Q: What does r²SCAN+rVV10 give for a neutral missing rubidium atom (v(Rb)) (site 2 of 3) in Rb₃KCu₂P₂ (Pm) (32-atom supercell, referenced to the pure elements) (remark: doubtful: it includes the strain energy of another functional's geometry)?
A: The defect formation enthalpy ΔHf is 1.22 eV.

Q: What does HSE give for a neutral missing magnesium atom (v(Mg)) in SrCaMgPSb (Cmc2₁) (30-atom supercell, referenced to the pure elements) (remark: doubtful: it includes the strain energy of another functional's geometry)?
A: The defect formation enthalpy ΔHf is 3.41 eV.

Task: estimate the r²SCAN+D3(BJ) result for a neutral missing sulfur atom (Va(S)) (site 6 of 7) in W₃VS₇Se (P3m1) (36-atom supercell, referenced to the pure elements).
Answer: defect formation enthalpy ΔHf 3.50 eV

Task: estimate the GGA-PBEsol result for a neutral missing cobalt atom (v(Co)) in RuIr₂Co (I4̄m2) (32-atom supercell, referenced to the pure elements) (remark: doubtful: the cells may be in different spin or electronic states, so their differences needn't come from the stated change).
Answer: defect formation enthalpy ΔHf 2.05 eV

Task: estimate the r²SCAN+rVV10 result for a neutral gallium-on-hafnium antisite (Ga(Hf)) in HfMn₄Ga (F4̄3m) (24-atom supercell, referenced to the pure elements) (remark: doubtful).
Answer: defect formation enthalpy ΔHf 1.57 eV

Q: What does GGA-PBEsol give for a neutral In vacancy (site 3 of 4) in In2AlPAs2 (P3m1) (48-atom cell, from the pure elements) (remark: doubtful)?
A: The defect formation enthalpy ΔHf is 2.80 eV.

Q: What does MACE-MPA-0+D3(BJ) (machine-learned potential) give for a neutral cadmium-on-barium antisite (Cd(Ba)) in Ba₂CdTeO₆ (R3̄) (30-atom supercell, referenced to the pure elements)?
A: The defect formation enthalpy ΔHf is 5.08 eV.

Q: What does OFR2 give for a neutral niobium-on-hafnium antisite (Nb(Hf)) (site 5 of 5) in TiHf₅NbC₇ (Cm) (42-atom supercell, referenced to the pure elements) (remark: doubtful: it includes the strain energy of another functional's geometry)?
A: The defect formation enthalpy ΔHf is 0.62 eV.